First-principles data

compound  symmetry  system  method  remark  result
GaPdLa  P-6m2, #187  -  HSE  without LO-TO splitting  top zone-centre optical mode 183 1/cm
Sn6AuNi5  R-3, #148  at 4 GPa  r²SCAN  -  DOS within ~0.4 eV of EF 0.436 states/eV per atom